Q: What does r2SCAN+rVV10 give for the etch step CF3(g) → CF3 (on the site's neighbour Si), with none of the surface's bonds parted (the first reaction of CF3• near the Si-Si back bond of (*Si)2(*SiF)SiF) on Si(100)-2×1 with the dangling bond of every dimer atom saturated by one F (A_cell = 1.18 nm²)?
A: The outward dipole moment of the cell at the TS relative to the unreacted surface is 0.04 e Å, the Hirshfeld charge on the reacting Si atom at the transition state is -0.03 e, the Hirshfeld charge on the reacting C atom at the transition state is 0.24 e and the outward supercell dipole with surface-bound products minus that of the starting surface is -0.14 e Å.